SrBi2Nb2O9 (Cmc21), Bi on Sr's site | r2SCAN with HSE06 band edges (remark: further charges may be stable) | unpaired electrons (charge +1) 0.00 | unpaired electrons (charge 0) 1
Rb6InP3S14 (C2/c), In vacancy | r2SCAN+rVV10 with HSE06 band edges | unpaired electrons (charge 0) 1 | unpaired electrons (charge -1) 0.00